First-principles data

Task: estimate the r²SCAN with a full core hole result for an O atom (of a hydroxyl; neighbours Ga at 1.87 Å (which has 5 O), In at 2.10 Å (6 O); H at 0.995 Å; 1.0 Å from the defect) at interstitial H (charge +1; as a hydroxyl; nearest metals Ga at 2.3 Å, In at 2.6 Å, Ga at 2.6 Å, Zn at 2.7 Å and Ga at 2.9 Å) in amorphous InGaZnO4 (1 eV broadening, energy scale calibrated to ZnO's measured peak) (remark: such values missed their lab check; a learned potential made the glass).
Answer: X-ray absorption onset E_onset at the O K edge (0.25 Mb criterion) 533.81 eV, center of mass of the O K-edge XAS spectrum between 528 and 548 eV 539.55 eV and position of the only O K-edge absorption peak 538.5 eV